Compound & System & Functional & Minimum principal value of the onsite force-constant tensor Φii of the molybdenum atom [eV/Å²] & Intermediate principal value of the onsite force-constant tensor Φii of the molybdenum atom [eV/Å²] & on-site force constant of Mo along the stiffest direction [eV/Å²] \\
\hline
4H-silicon carbide & interstitial Mo (Mo_i), 4H polytype, neutral & r2SCAN meta-GGA & 25.4 & 49.5 & 49.5 \\